Computed values

Within DFT-r2SCAN, trigonal Cs3NaBe2H8 [P-3m1, trigonal] is found to have a 5p orbital population per Cs atom (occupied states) of 5.9, a cesium 5p band centre (filled states only, valence band top at zero) of -7.05 eV, a 1s orbital population per H atom (occupied states) of 1.2 and a hydrogen 1s band centre (filled states only, valence band top at zero) of -1.01 eV.